At the r²SCAN level, substitutional In on the Cd site (site 4 of 6) in Cd6HgS4Se3 in No. 160 (1 in 18) shows a length of lattice vector a of 4.253 angstrom, a cell length c of 72.79 angstrom, an average bond length at the dopant site (4 nearest neighbors) of 2.601 angstrom and a volume change per atom of 0.882 %.